Simulation summary

RuOF3* → RuOF2* + F* on Ru(0001) by harmonic transition-state theory on RPBE//rev-vdW-DF2 => log10(k_f/s⁻¹) at 200 °C 7.8, log10(k_f/s⁻¹) at 300 °C 8.6, log10(k_f/s⁻¹) at 400 °C 9.2, log₁₀(k_−1/s⁻¹), reverse step, per site with θ = 1 for each reacting adsorbate, T = 300 °C 6.8
C–O bond scission in cyclo[CH(O)CHCHCHCH]* to give C5H5* and O* on Mo(110) by harmonic transition-state theory on rev-vdW-DF2 (remark: this method missed its lab check on barriers) => log10(k_f/s⁻¹) at 200 °C 11.2, log10(k_f/s⁻¹) at 300 °C 11.6, log10(k_f/s⁻¹) at 400 °C 11.9, log₁₀(k_−1/s⁻¹), reverse step, per site with θ = 1 for each reacting adsorbate, T = 300 °C -3.6